First-principles data

HSE06 hybrid DFT run on Na4Be4AsP3 (Imm2) finished: computed band gap E_g = 1.94 eV
DFT (PBEsol) run on LaZnAl (Imm2), (001) plane strained biaxially by +1% finished: lowest optical-branch frequency at the BZ center (negative for an imaginary mode) = 71.50 cm-1
r2SCAN+SOC run on BaAu3Si (I4mm) finished: formation energy per atom = -0.59 eV per atom
PET-OMat-S+D3(BJ) (machine-learned potential) run on Zn2SiGeSe6 (R3) finished: volume per atom = 21.7 Å³ per atom
DFT-LDA run on NbTi2C2N (P3m1), fixed HfTi2C2N cell finished: computed band gap E_g = 0.00 eV
r2SCAN0 run on BeCN2 (I-42d), at 6 GPa finished: computed band gap E_g = 6.70 eV
DFT (PBEsol) run on Ba4O3F2 (C2/m) finished: total (electronic + ionic) dielectric constant = 21.5
SevenNet-l3i5 (machine-learned potential) run on ScCuSnS3 (P2_1/m) finished: volume per atom = 20.0 Å³ per atom